At the ωB97M-V/SMD//B3LYP-D4 level, the first transition state in the aqueous cleavage of the Zn-O bond of Zn(OH)(H2O)2-OIn(OH)2(H2O) (a cluster model of an oxide of In, Ga, Zn or Sn, such as IGZO or ITO) by H2O2 (keeping its O-O bond) (3 further explicit waters, etchant at 1 mol/L, a path on which the metal first binds the new group; at this point: Zn-O forms and 2 H transfers) shows a Zn-O Wiberg bond order (bond to the leaving group) of 0.17, an intrinsic atomic orbital charge on the central Zn of 1.56 e, an intrinsic atomic orbital charge on the leaving O of -1.02 e and a Zn-O Wiberg bond order (forming bond) of 0.08.